NbNi2Fe (P4/mmm)
functional: GGA-PBEsol
remark: doubtful: the cell is unstable against strain in DFT
elastic tensor component C11: 210.4 GPa
elastic tensor component C12: 256.0 GPa
elastic tensor component C13: 139.4 GPa
elastic tensor component C33: 366.7 GPa
elastic tensor component C44: 71.75 GPa

LaScO3 (P3m1)
functional: GGA-PBEsol
remark: doubtful: the cell is unstable against strain in DFT
elastic tensor component C11: 201.9 GPa
elastic tensor component C12: 157.3 GPa
elastic tensor component C13: 83.59 GPa
elastic tensor component C33: 142.2 GPa
elastic tensor component C44: 66.85 GPa

CoRh2As (No. 139)
functional: GGA-PBEsol
remark: doubtful: the cell is unstable against strain in DFT
elastic tensor component C11: 209.5 GPa
elastic tensor component C12: 275.8 GPa
elastic tensor component C13: 187.3 GPa
elastic tensor component C33: 321.9 GPa
elastic tensor component C44: 90.83 GPa

AgY3As2Te2 (P-4m2)
functional: PET-MAD-S 1.6 (machine-learned potential)
elastic tensor component C11: 43.14 GPa
elastic tensor component C12: 125.7 GPa
elastic tensor component C13: 28.97 GPa
elastic tensor component C33: 26.28 GPa
elastic tensor component C44: -5.21 GPa

Pd3Sn (Fm-3m)
functional: GGA-PBEsol
remark: doubtful: the cell is unstable against strain in DFT
elastic tensor component C11: 165.9 GPa
elastic tensor component C12: 186.6 GPa
elastic tensor component C44: 88.89 GPa

CuPdPtV (No. 216)
functional: MACE-MPA-0 (machine-learned potential)
elastic tensor component C11: 110.1 GPa
elastic tensor component C12: 193.8 GPa
elastic tensor component C44: 86.49 GPa

TiNb2Pt4Al (R-3m)
functional: r²SCAN
remark: doubtful: the cell is unstable against strain in DFT
elastic tensor component C11: 296.9 GPa
elastic tensor component C12: 230.9 GPa
elastic tensor component C13: 124.0 GPa
elastic tensor component C33: 328.0 GPa
elastic tensor component C44: 26.91 GPa

Ni4LaSb2 (No. 166)
functional: MACE-MPA-0 (machine-learned potential)
elastic tensor component C11: 173.0 GPa
elastic tensor component C12: 78.73 GPa
elastic tensor component C13: 70.86 GPa
elastic tensor component C33: 142.3 GPa
elastic tensor component C44: 23.02 GPa

Co3Ni (No. 123)
functional: MEAM (force field)
elastic tensor component C11: 161.3 GPa
elastic tensor component C12: 224.9 GPa
elastic tensor component C13: 185.0 GPa
elastic tensor component C33: 226.1 GPa
elastic tensor component C44: 125.3 GPa

AlPtCoNb (No. 216)
functional: MACE-MPA-0 (machine-learned potential)
elastic tensor component C11: 151.7 GPa
elastic tensor component C12: 225.1 GPa
elastic tensor component C44: -11.93 GPa

CdInAgSiSe4 (No. 82)
functional: GGA-PBEsol
remark: doubtful: the cell is unstable against strain in DFT
elastic tensor component C11: 50.93 GPa
elastic tensor component C12: 47.61 GPa
elastic tensor component C13: 46.39 GPa
elastic tensor component C33: 57.21 GPa
elastic tensor component C44: -150.4 GPa

ZrC12 (Fm-3m)
functional: SevenNet-0 (machine-learned potential)
elastic tensor component C11: 659.3 GPa
elastic tensor component C12: 108.9 GPa
elastic tensor component C44: -66.13 GPa

TaAg2Al5 (I4/mmm)
functional: EAM (force field)
elastic tensor component C11: 91.94 GPa
elastic tensor component C12: 96.16 GPa
elastic tensor component C13: 62.32 GPa
elastic tensor component C33: 57.87 GPa
elastic tensor component C44: 28.75 GPa

Al5CuAgIr (No. 156)
functional: MACE-MPA-0 (machine-learned potential)
elastic tensor component C11: 176.7 GPa
elastic tensor component C12: 106.9 GPa
elastic tensor component C13: 56.33 GPa
elastic tensor component C33: 184.6 GPa
elastic tensor component C44: 21.32 GPa

PtCoGeSi (P4mm), on the lattice of PtTiGeSi
functional: r²SCAN
remark: doubtful: differences from other cells or methods may come from unequal k-meshes, smearings or other settings
elastic tensor component C11: 16.69 GPa
elastic tensor component C12: 76.00 GPa
elastic tensor component C13: 77.63 GPa
elastic tensor component C33: 113.8 GPa
elastic tensor component C44: 59.29 GPa

ordered MnAl0.5In0.5 (No. 123)
functional: PET-OMat-S (machine-learned potential)
elastic tensor component C11: 167.2 GPa
elastic tensor component C12: 7.48 GPa
elastic tensor component C13: 84.64 GPa
elastic tensor component C33: 115.6 GPa
elastic tensor component C44: 69.82 GPa

PbMg4S3Se2 (I4mm)
functional: PET-OMAD-S (machine-learned potential)
elastic tensor component C11: 114.8 GPa
elastic tensor component C12: 24.71 GPa
elastic tensor component C13: 28.55 GPa
elastic tensor component C33: 63.74 GPa
elastic tensor component C44: -7.13 GPa

Ni3IrV4 (No. 166)
functional: MACE-MPA-0 (machine-learned potential)
elastic tensor component C11: 282.6 GPa
elastic tensor component C12: 172.4 GPa
elastic tensor component C13: 121.5 GPa
elastic tensor component C33: 300.5 GPa
elastic tensor component C44: -20.01 GPa

carbon disulphide (CS2) (No. 136)
functional: vdW-DF-cx
elastic tensor component C11: 3.95 GPa
elastic tensor component C12: 3.69 GPa
elastic tensor component C13: 2.31 GPa
elastic tensor component C33: 5.27 GPa
elastic tensor component C44: 2.34 GPa

PtNiCoTa (No. 216)
functional: EAM (force field)
remark: doubtful: the cell is unstable against strain in DFT
elastic tensor component C11: 157.1 GPa
elastic tensor component C12: 176.6 GPa
elastic tensor component C44: 77.49 GPa

TaPb2O4 (No. 139)
functional: GGA-PBEsol
remark: doubtful: the cell is unstable against strain in DFT
elastic tensor component C11: 289.8 GPa
elastic tensor component C12: 84.53 GPa
elastic tensor component C13: 89.51 GPa
elastic tensor component C33: 189.4 GPa
elastic tensor component C44: -91.84 GPa

Rb2I3BrF2 (No. 107), in the unit cell of Cs2I3BrF2
functional: r²SCAN
elastic tensor component C11: 7.48 GPa
elastic tensor component C12: 7.62 GPa
elastic tensor component C13: 2.29 GPa
elastic tensor component C33: 45.87 GPa
elastic tensor component C44: -1.64 GPa

HgSnPb3Te5 (No. 160)
functional: PET-OMat-S (machine-learned potential)
elastic tensor component C11: 26.63 GPa
elastic tensor component C12: 53.39 GPa
elastic tensor component C13: 25.89 GPa
elastic tensor component C33: 40.08 GPa
elastic tensor component C44: -29.51 GPa

Au2NiSn (R3m)
functional: SevenNet-0 (machine-learned potential)
elastic tensor component C11: 119.1 GPa
elastic tensor component C12: 105.7 GPa
elastic tensor component C13: 80.41 GPa
elastic tensor component C33: 84.63 GPa
elastic tensor component C44: 3.60 GPa

bct tin (No. 139)
functional: MACE-MPA-0 (machine-learned potential)
elastic tensor component C11: 43.60 GPa
elastic tensor component C12: 52.07 GPa
elastic tensor component C13: 48.45 GPa
elastic tensor component C33: 61.11 GPa
elastic tensor component C44: 11.31 GPa

CuIrW (No. 107)
functional: PET-OMat-S (machine-learned potential)
elastic tensor component C11: 169.3 GPa
elastic tensor component C12: 335.0 GPa
elastic tensor component C13: 212.6 GPa
elastic tensor component C33: 402.1 GPa
elastic tensor component C44: 128.2 GPa

InAgAuCu (No. 216)
functional: MACE-MPA-0 (machine-learned potential)
elastic tensor component C11: 91.64 GPa
elastic tensor component C12: 104.3 GPa
elastic tensor component C44: 36.27 GPa

rock-salt InAs (Fm-3m), at 1 GPa
functional: GFN1-xTB (tight binding)
elastic tensor component C11: 310.8 GPa
elastic tensor component C12: -8.21 GPa
elastic tensor component C44: -7.70 GPa

PbLa (No. 221), in the unit cell of LaIn
functional: MACE-MPA-0 (machine-learned potential)
elastic tensor component C11: 23.23 GPa
elastic tensor component C12: 68.85 GPa
elastic tensor component C44: 6.31 GPa

AuNa3S2 (No. 155)
functional: MACE-MPA-0 (machine-learned potential)
remark: doubtful: the cell is unstable against strain in DFT
elastic tensor component C11: 33.32 GPa
elastic tensor component C12: 24.45 GPa
elastic tensor component C13: 18.99 GPa
elastic tensor component C33: 36.91 GPa
elastic tensor component C44: -1.50 GPa

TaNb3C3 (No. 160)
functional: MACE-MPA-0 (machine-learned potential)
elastic tensor component C11: 472.5 GPa
elastic tensor component C12: 194.1 GPa
elastic tensor component C13: 192.2 GPa
elastic tensor component C33: 398.2 GPa
elastic tensor component C44: -32.84 GPa

PtRu (No. 221)
functional: GGA-PBEsol
remark: doubtful: the cell is unstable against strain in DFT
elastic tensor component C11: 169.7 GPa
elastic tensor component C12: 357.3 GPa
elastic tensor component C44: 200.0 GPa